DFT results

- single gas-phase pair of neutral O and Xe atoms, lowest-energy state found, with respect to the isolated atoms: scalar-relativistic PBE0 (remark: not checked against measurements) interaction energy (1.8 Å apart) 0.570 eV, interaction energy (2 Å apart) 0.560 eV, interaction energy (2.2 Å apart) 0.565 eV, interaction energy (2.4 Å apart) 0.231 eV, interaction energy (2.6 Å apart) 0.079 eV, interaction energy (2.8 Å apart) 0.015 eV
- an isolated pair of neutral P and Sb atoms, lowest electronic state found, relative to the separate atoms: scalar-relativistic Hartree-Fock (remark: not checked against measurements; the basis may hold a barely bound electron too tightly) interaction energy (0.4 Å apart) 2644.9 eV
- single gas-phase pair of neutral Ti and Co atoms, lowest-energy state found, with respect to the isolated atoms: scalar-relativistic MP2 (remark: not checked against measurements; far from CCSD(T), as second order isn't enough) interaction energy (1.1 Å apart) 23.55 eV, interaction energy (1.4 Å apart) -5.265 eV
- an isolated pair of neutral Li and Se atoms, lowest electronic state found, relative to the separate atoms: scalar-relativistic r2SCAN (remark: not checked against measurements) interaction energy (0.35 Å apart) 603.0 eV, interaction energy (0.4 Å apart) 442.9 eV, interaction energy (0.45 Å apart) 331.1 eV, interaction energy (0.5 Å apart) 248.9 eV, interaction energy (0.6 Å apart) 142.5 eV, interaction energy (0.7 Å apart) 84.54 eV